Q: What does DFT-r2SCAN give for the Y-Au-Cd compound YAu2Cd (No. 225)?
A: The absorption cross section per unit volume of a small sphere in water from 400 to 700 nm is 35 μm²/μm³ and the absorption cross section per unit volume of a small sphere in water from 700 to 1350 nm is 2.4 μm²/μm³.